Simulation summary

crystal & symmetry & method & orbital moments (spins along [1 −0.14 0], Rh) [μB] \\
\hline
hexagonal CrRhAs & P-62m & r²SCAN + spin-orbit coupling & 0.005 \\